First-principles data

Q: What does ωB97X-D3(BJ) give for gaseous Os(OH)2⁺ (doublet, cation of: dihydroxoosmium) (remark: a ground state's spin is unsure)?
A: The vibrational zero-point energy is 0.741 eV, the minimum harmonic frequency ω_min is 69 cm⁻¹ and the highest harmonic vibrational frequency is 3766 cm⁻¹.